Formula	System	Method	Remark	Reaction free energy ΔG (T = 25 °C, p = 1 bar for each gas) [eV]	Reaction free energy ΔG (T = 400 °C, p = 1 bar for each gas) [eV]	Reaction free energy ΔG (T = 900 °C, p = 1 bar for each gas) [eV]
amorphous GeSe	reaction Ge-Ge + CH3OH → Ge-OCH3 + H-Ge of one molecule with one Ge-Ge bond, at one 2.72 Å bond picked as typical, with the attacked Ge bonded to 2 Se and 1 Ge, and the leaving Ge to 2 Se and 2 Ge at angles of 114°, 115° and 127° to the bond	r2SCAN+rVV10	this method missed its lab check on reaction energies; a learned potential made the glass; includes a lasting rearrangement of the glass	1.58	2.30	3.21
F-doped silicon oxide (SiOF) with 7 at.% F (amorphous Si$_{36}$F$_{8}$O$_{68}$ model)	reaction Si-O + H2S → Si-SH + H-O of one molecule with one Si-O bond, representative scissile bond of 1.62 Å, attacked Si center 4-fold coordinated by O, departing O 2-fold by Si with a bond angle of 142°	r2SCAN+rVV10	this method missed its lab check on reaction energies; the glass is a bond-switching model	2.00	2.62	3.38
amorphous HfO2	reaction Hf-O + H2S → Hf-SH + H-O of one molecule with one Hf-O bond, at one 2.01 Å bond picked as typical, with the attacked Hf bonded to 5 O, and the leaving O to 3 Hf at angles of 104° and 137° to the bond	r2SCAN+rVV10	this method missed its lab check on reaction energies; a learned potential made the glass; other bonds change too; the search is unsure in glasses with a metal; the attacked bond doesn't fully break	3.09	3.78	4.66
borophosphosilicate glass with three B and two P to 14 Si (modelled as Si28B6P4O75)	reaction P-O + HBr → P-Br + H-O of one molecule with one P-O bond, at one 1.58 Å bond picked for a low transition state and for a low product, with the attacked P bonded to 4 O, and the leaving O to 1 P and 1 Si at an angle of 137° to the bond	r2SCAN+rVV10	this method missed its lab check on reaction energies; the glass is a bond-switching model	0.53	1.10	1.83
non-crystalline CaMgSi$_{2}$O$_{6}$	reaction Mg-O + HF → Mg-F + H-O of one molecule with one Mg-O bond, at one 1.92 Å bond picked for a low transition state, with the attacked Mg bonded to 5 O, and the leaving O to 1 Si, 1 Mg and 1 Ca at angles of 119° and 131° to the bond	r2SCAN+rVV10	this method missed its lab check on reaction energies; a learned potential made the glass; other bonds change too; the search is unsure in glasses with a metal; the molecule falls apart with no barrier; the attacked bond doesn't fully break	-1.08	-0.50	0.24
amorphous La2Si2O7	reaction La-O + CH3OH → La-OCH3 + H-O of one molecule with one La-O bond, at one 2.16 Å bond picked for a low transition state and for a low product, with the attacked La bonded to 6 O, and the leaving O to 3 La at angles of 127° and 138° to the bond	r2SCAN+rVV10	this method missed its lab check on reaction energies; a learned potential made the glass; other bonds change too; the search is unsure in glasses with a metal; the attacked bond doesn't fully break	-0.56	0.12	0.99
amorphous As2Se3	reaction As-Se + HCl → As-Cl + H-Se of one molecule with one As-Se bond, at one 2.41 Å bond picked as typical, with the attacked As bonded to 3 Se, and the leaving Se to 2 As at an angle of 93° to the bond	r2SCAN+rVV10	this method missed its lab check on reaction energies; a learned potential made the glass	0.85	1.36	2.01